DFT results

Calculations on an In vacancy near the HfO₂/InAs(001) interface with In termination (3.5 Å into the InAs from interface 2, the lower cation-terminated (001) face of InAs against HfO2, at a site bonded to 4 As) with HSE06 (remark: one site in one model; one charge is only metastable; the defect moves or rebonds away from this site; this method missed its lab check) yield a thermodynamic charge transition level ε(+1/0) referenced to the InAs valence band maximum of 1.05 eV, a thermodynamic transition level (+1/0), energy below the conduction band edge of InAs of -0.80 eV, an E(+1/0) − EV, with EV of amorphous HfO₂ of 3.17 eV and a trap depth below the conduction band of amorphous HfO₂, +1/0 transition of 2.39 eV.

Calculations on the (Sc_Zr + N_O) complex in monoclinic ZrO₂ in P2₁/c (charge +1, spin 1/2, on the O site with 3 Zr at a mean 2.09 Å, about C1 symmetry, nucleus: Zr with 7 O at 2.04 to 2.29 Å, 3.11 Å from the atom with the most spin) with PBEsol on HSE06 geometries yield an e²qQ/h (⁹¹Zr) of -35.8 MHz and an atomic spin population (Voronoi partitioning) of 0.015 electrons.